Computed values

According to DFT-r2SCAN, Ti at the coincidence boundary between Rh (111) and TiN (001) (one impurity atom per 1.00 nm², near-coincidence match of 16:11 surface cells, in-plane rotation 4.3°, misfit accommodated by straining TiN 2.4% and -0.8%) (remark: not checked against measurements; an idealized interface, with no sites tried inside the TiN; the host has moments that may be an artifact) has a free-surface segregation energy of a solute from a substitutional site in bulk Rh to the Rh fracture surface (negative if bound) of -0.36 eV.
At the ωB97M-V/SMD//B3LYP-D4 level, the intermediate in the aqueous cleavage of the Al-N bond of Al(NH2)2(NH3)-NHAl(NH2)2(NH3) (a cluster model of AlN) by HF (3 further explicit waters, etchant at 1 mol/L, a path on which the metal first binds the new group; at this point: with the bond whole and a new group other than water on the metal) shows a WBI(Al–N_leaving) of 0.41, a partial charge on the central Al from IAO population analysis of 1.39 e and an IAO atomic charge on the departing N atom of -1.00 e.
According to rev-vdW-DF2, SiH3 adsorbed on Ni/Si-terminated NiSi(111) precovered with 1.9 dmap per nm² (1.54 nm² cell, dmap: 1-dimethylamino-2-propoxide) (remark: this method missed its lab check on clean surfaces; the layer has a lower arrangement that the search missed; the clean surface's cell may differ in width) has a coverage-induced change in adsorption energy from the clean surface (positive if weaker) of 0.00 eV.
At the r2SCAN with half a core hole level, an O atom (neighbours Ga at 1.83 Å (which has 4 O), Ga at 1.95 Å (5 O), Zn at 2.14 Å (4 O), Zn at 2.37 Å (5 O); 2.97 Å from the defect) at an O vacancy (charge +2; the missing O was bonded to 2 Ga and 1 Zn; nearest metals Zn at 2.8 Å, Ga at 2.9 Å, Ga at 3.0 Å, Zn at 3.0 Å and Ga at 3.3 Å) in amorphous Ga-Zn oxide (Ga:Zn = 1:2) (remark: such values missed their lab check; a learned potential made the glass; includes a lasting rearrangement of the glass) shows a ΔE_onset (O K-edge XAS, relative to the same atom without the defect) of 0.23 eV and an O K-edge absorption centroid shift relative to the same atom without the defect of -0.20 eV.
At the DD-r2SCAN level, the N_O–V_Zn complex in ZnO (spin state with total moment 2 μB for defect charge -1 and 1 μB for defect charge -2) (remark: one charge is never the lowest (negative U); such values missed their lab check) shows an emission FWHM at 0 K for hole capture in charge state -2 of 0.36 eV.
At the CCSD(T)//ωB97X-D3(BJ) level, the gas-phase dissociative electron attachment e⁻ + WI6 → WI5 + I⁻ (remark: not checked against measurements; some of this molecule's thresholds have a large triples correction; the neutral has a lower form) shows a minimum energy thermochemically required for the reaction at 0 K of -2.40 eV.
At the r2SCAN on HSE06 geometries level, the Al_Ge–Ga_Ge complex in rutile GeO2 (charge 0, spin 1, about Cs symmetry, nucleus: Ga with 6 O at 1.87 to 2.06 Å, part of the defect, 2.06 Å from the atom with the most spin) shows a ⁶⁹Ga quadrupole coupling constant of 16.4 MHz and a spin-up minus spin-down electron count in the atom's Voronoi cell of -0.011 electrons.
At the binary-encounter-Bethe (BEB) theory on Hartree-Fock orbitals with an ωB97M-V threshold level, gaseous AlF3(OMe2) (name: (dimethyl ether)trifluoroaluminium) (remark: this method missed its lab check) shows a maximum total EI cross section of 11.1 Å².